{"formula": "amorphous In-Ga-Zn oxide (In:Ga:Zn = 2:1:3)", "case": "In atom (neighbours O at 2.09, 2.14, 2.18, 2.23 and 2.24 Å; nearest metal Zn at 2.96 Å; 5.12 Å from the defect) at an O vacancy with one H 3.5 Å away (charge 0; as H on metal; the missing O was bonded to 1 Ga and 3 Zn; the metals nearest to the vacant site are Zn at 1.6 Å, Zn at 2.0 Å, Zn at 2.0 Å, Zn at 2.2 Å and Zn at 3.2 Å)", "xc": "LAK on r2SCAN geometries", "remark": "a learned potential made the glass; this form is never the stable one in HSE06", "s-orbital spin population in the atom's PAW sphere [electrons]": 0.003, "atomic p spin population (PAW sphere) [electrons]": 0.001, "on-site d spin population (PAW sphere) [electrons]": 0.000}
{"formula": "amorphous indium gallium oxide with an atomic In:Ga ratio of 1:5", "case": "Ga atom (neighbours O at 1.83, 1.85, 1.89 and 1.97 Å; nearest metal Ga at 2.99 Å; 4.15 Å from the defect) at an O vacancy holding one H (charge 0; as H on metal; the missing O was bonded to 1 In and 2 Ga; nearest metals Ga at 1.9 Å, In at 2.2 Å, Ga at 2.3 Å, Ga at 3.1 Å and Ga at 3.5 Å)", "xc": "r²SCAN", "remark": "a learned potential made the glass; this form is never the stable one in HSE06", "s-orbital spin population in the atom's PAW sphere [electrons]": 0.023, "atomic p spin population (PAW sphere) [electrons]": 0.030, "on-site d spin population (PAW sphere) [electrons]": 0.009}
{"formula": "amorphous 1:3:6 indium-gallium-zinc oxide", "case": "H atom (neighbours Ga at 1.59 Å (which has 3 O), Zn at 1.72 Å (4 O); nearest O at 2.29 and 2.48 Å) at an O vacancy with one H 4.0 Å away (charge 0; as H on metal; the missing O was bonded to 1 Ga and 3 Zn; the metals nearest to the vacant site are Zn at 1.6 Å, Zn at 1.7 Å, Zn at 1.8 Å, Zn at 3.5 Å and Zn at 3.5 Å)", "xc": "LAK on r2SCAN geometries", "remark": "a learned potential made the glass; this form is never the stable one in HSE06", "s-orbital spin population in the atom's PAW sphere [electrons]": 0.004}
{"formula": "amorphous Ga-Zn oxide (Ga:Zn = 2:1)", "case": "O atom (neighbours Ga at 1.85 Å (which has 2 O), Zn at 1.96 Å (4 O), Zn at 2.02 Å (4 O); 3.02 Å from the defect) at an O vacancy holding one H (charge 0; as H on metal; the missing O was bonded to 2 Ga and 1 Zn; nearest metals Zn at 1.7 Å, Ga at 2.1 Å, Ga at 2.5 Å, Ga at 3.0 Å and Ga at 3.2 Å)", "xc": "HSE06 on r2SCAN geometries", "remark": "a learned potential made the glass; it may ionize in a larger cell; this form is never the stable one in HSE06", "s-orbital spin population in the atom's PAW sphere [electrons]": 0.009, "atomic p spin population (PAW sphere) [electrons]": 0.073}
{"formula": "amorphous indium gallium oxide with an atomic In:Ga ratio of 1:1", "case": "O atom (neighbours Ga at 1.86 Å (which has 3 O), In at 2.13 Å (6 O), In at 2.17 Å (6 O); 2.97 Å from the defect) at an O vacancy holding one H (charge 0; as H on metal; the missing O was bonded to 2 In and 1 Ga; nearest metals Ga at 2.0 Å, In at 2.0 Å, In at 2.1 Å, In at 3.7 Å and Ga at 3.7 Å)", "xc": "LAK on r2SCAN geometries", "remark": "a learned potential made the glass; it may ionize in a larger cell; this form is never the stable one in HSE06", "s-orbital spin population in the atom's PAW sphere [electrons]": 0.008, "atomic p spin population (PAW sphere) [electrons]": 0.040}
{"formula": "amorphous indium zinc oxide with an atomic In:Zn ratio of 2:1", "case": "O atom (neighbours In at 2.21 Å (which has 4 O), Zn at 2.22 Å (5 O), In at 2.33 Å (6 O), In at 2.33 Å (5 O); 2.26 Å from the defect) at an O vacancy with one H 3.1 Å away (charge 0; as H on metal; the missing O was bonded to 3 In and 1 Zn; the metals nearest to the vacant site are In at 1.8 Å, In at 2.2 Å, In at 2.2 Å, In at 3.4 Å and In at 3.5 Å)", "xc": "r²SCAN", "remark": "a learned potential made the glass; the structure isn't a minimum in HSE06; this form is never the stable one in HSE06", "s-orbital spin population in the atom's PAW sphere [electrons]": 0.006, "atomic p spin population (PAW sphere) [electrons]": 0.068}
{"formula": "amorphous gallium zinc oxide with an atomic Ga:Zn ratio of 1:5", "case": "Zn atom (neighbours O at 1.89, 1.96 and 2.09 Å; H at 1.69 Å; nearest metal Zn at 2.71 Å; 1.69 Å from the defect) at an O vacancy holding one H (charge 0; as H on metal; the missing O was bonded to 1 Ga and 2 Zn; nearest metals Ga at 1.8 Å, Zn at 1.9 Å, Zn at 1.9 Å, Zn at 3.2 Å and Zn at 3.3 Å)", "xc": "LAK on r2SCAN geometries", "remark": "a learned potential made the glass; it may ionize in a larger cell; this form is never the stable one in HSE06", "s-orbital spin population in the atom's PAW sphere [electrons]": 0.002, "atomic p spin population (PAW sphere) [electrons]": 0.006, "on-site d spin population (PAW sphere) [electrons]": 0.009}
{"formula": "amorphous 4:2:3 indium-gallium-zinc oxide", "case": "Zn atom (neighbours O at 1.88, 1.90, 2.14 and 2.16 Å; nearest metal Ga at 2.85 Å; 5.14 Å from the defect) at an O vacancy holding one H (charge 0; as H on metal; the missing O was bonded to 3 In; nearest metals In at 2.1 Å, In at 2.2 Å, In at 2.3 Å, Ga at 3.0 Å and Zn at 3.4 Å)", "xc": "HSE06 on r2SCAN geometries", "remark": "a learned potential made the glass; it may ionize in a larger cell; this form is never the stable one in HSE06", "s-orbital spin population in the atom's PAW sphere [electrons]": 0.003, "atomic p spin population (PAW sphere) [electrons]": 0.003, "on-site d spin population (PAW sphere) [electrons]": 0.003}